Q: What does MS2 give for Co3 Ir3 Mo2 (P-6m2)?
A: The density of states within about 0.2 eV of the Fermi level is 0.461 states/eV per atom, the spin polarisation near the Fermi level is 13.15 % and the largest spin moment on one atom is 1.421 μB.

Task: estimate the v2-sregTM result for Ca2 Sc3 Se6 (C2/m).
Answer: density of states within about 0.4 eV of the Fermi level 0.362 states/eV per atom

Task: estimate the TPSS result for C2 Hf3 Pb1 (P63/mmc).
Answer: density of states within about 0.4 eV of the Fermi level 0.258 states/eV per atom

Task: estimate the DFT (PBEsol) result for As1 Co2 Mg1 P1 (Fmm2) (ordered, space group Fmm2) (remark: doubtful: the cells may be in different spin or electronic states, so their differences needn't come from the stated change).
Answer: energy relative to the I4mm order 1.250 meV/atom

Task: estimate the DFT (PBEsol) result for Cu2 Ge1 O4 (C2/c) (under biaxial strain of -1% in the (110) plane) (remark: doubtful: it relaxed to a cell whose proportions differ from the given one's by over 8%).
Answer: volume 10.8 Å³ per atom

Task: estimate the vdW-DF-C09 result for Co2 Ir1 Ta1 (Amm2) (remark: doubtful: it includes the strain energy of another functional's geometry).
Answer: formation energy -0.40 eV per atom

Q: What does optB88-vdW give for Al5 Cu1 Fe1 La1 (Imm2)?
A: The formation energy is -0.40 eV per atom.

Task: estimate the DFT-LDA result for Li1 Ni5 P1 (P4/mmm).
Answer: density of states within about 0.2 eV of the Fermi level 1.121 states/eV per atom and largest spin moment on one atom 0.000 μB